First-principles data

At the r²SCAN ΔSCF on r²SCAN+rVV10 geometries level, an In atom (bonded to 3 C, and to O of the surface) of intact adsorbed InEt3 on amorphous InGaZnO4 with 6.9 OH groups/nm² (adsorption density 0.86 nm⁻²) (remark: its lab check passed, but had no case like this; one small patch, and a learned potential made the glass; the surface is metastable, as it has a lower form) shows a ΔBE(In 3d5/2) vs. the substrate peak of -0.61 eV, an initial-state contribution to the In 3d5/2 core-level shift relative to the substrate peak of -0.80 eV and a ΔBE_final(In 3d5/2) vs. substrate peak of 0.19 eV.